Computed values

[PBE] cubic CdF2, neutral F vacancy defect, supercell of 24 atoms, under cadmium-rich conditions (remark: doubtful): formation energy = 0.56 eV
[PBE+D3(BJ)] Nb1 S2 Se2 Sn1 in P2/m, two-dimensional (2D) nanosheet, N = 2 layers (remark: doubtful: the cells may differ in a second way, such as a distortion that only some of them made, so their differences needn't come from the stated change): mean distance to the closest neighbouring atom = 2.512 Å, thickness between the outermost atoms = 8.934 Å, average interlayer spacing = 5.835 Å